Calculated properties

- α-AlF₃(01-12) at the pentacoordinated surface site, reaction Al* + en(g) → Al(en)* (en = ethylenediamine) at a top Al atom (originally bonded to 5 F), surface unit cell of 1.92 nm²: r2SCAN+rVV10 (remark: not checked against measurements) reaction energy of the ligand's uptake -3.35 eV